When orthorhombic Ni₃Pt₃Fe₂ (Cmmm) (at 5 GPa) is calculated with GGA-PBE, the volume is 13 A^3/atom.

When monoclinic ordered Sn₀.₅Si₀.₅O₂ (P2₁) is calculated with B3LYP, the calculated minimum direct energy gap is 5.244 eV.

When trigonal Be₂CuAs₂ (P3̄m1) is calculated with r2SCAN meta-GGA, the electronic density of states near the Fermi level (within about 0.2 eV) is 0.266 states/eV per atom.

We ran PBE+U on monoclinic ReNi₅O₈ (Cm) and found that its net magnetization is 0.1 μB per atom.

We ran revPBE on tetragonal AlKF₄ (I4̄m2) and found that its harmonic average of the effective mass of holes over crystal directions is 4.705 m_e.

When Cs2RbBr3 (I4/mmm) is calculated with GGA-PBE, the volumetric mass density is 3.393 g/cm3, the nearest-neighbor distance averaged over all atoms is 3.581 Å, the unit-cell edge length a is 5.152 Å, the lattice constant c is 21.79 Å and the avg. NN distance at the Br site (6 neighbors) is 3.640 Å.

When ZrO2 (phase not stated) is measured, the band gap is 5.8 eV (gate oxide). We ran HSE06@PBE on ferroelectric orthorhombic ZrO₂ and found that its calculated VBM–CBM gap is 5.9 eV.

When WC-type MoC is calculated with r2SCAN meta-GGA (remark: without LO-TO splitting), the highest-frequency Γ mode without LO–TO splitting is 602 cm^-1.

We ran GGA-PBEsol on tetragonal AgRu (P4/mmm) (on the lattice of RuIr) and found that its nearest-neighbor distance averaged over all atoms is 2.682 Å and its avg. NN distance at the Ag site (12 neighbors) is 2.685 Å.

When Au3In2 (P-3m1) is calculated with r2SCAN meta-GGA (remark: doubtful: it includes the strain energy of another functional's geometry), the heat of formation is -0.2 eV atom⁻¹.

We ran r2SCAN meta-GGA on tetragonal InZn₃ (I4/mmm) and found that its volumetric mass density is 7.508 g/cm3, its nearest-neighbor distance averaged over all atoms is 2.892 Å, its unit-cell edge length a is 4.111 Å, its lattice constant c is 8.139 Å and its avg. NN distance at the In site (12 neighbors) is 2.897 Å.

When LiTlBr2 (P4/mmm) is calculated with GGA-PBE, the calculated VBM–CBM gap is 1.9 eV.